DFT results

A Ga atom (bonded to 4 N at 1.95 to 1.96 Å; 6.1 Å into the Al0.25Ga0.75N from the interface at the N face (000-1) of GaN) in a stack of fully strained Al₀.₂₅Ga₀.₇₅N on (0001) GaN was studied in PBEsol ΔSCF on HSE06 geometries (remark: atoms' shifts narrowly missed their lab check; one small model of the interface; the alloy is an ordered stand-in; includes this model's interface dipole), where its Ga 2p core-electron binding energy shift (ΔCEBE), with the GaN interior average set to zero equals 0.10 eV, its initial-state shift ΔEB of the Ga 2p level relative to its mean in the interior of the GaN equals 0.06 eV and its final-state contribution to the Ga 2p core-level shift relative to the mean line inside the GaN equals 0.04 eV.
Within optB88-vdW//rev-vdW-DF2, F atom transfer from adsorbed SiF₃CH₃ to the Si-terminated NbSi₂(101̄2) surface, leaving SiF₂CH₃* (remark: not checked against measurements) is found to have a reaction energy with each species adsorbed separately of -0.03 eV.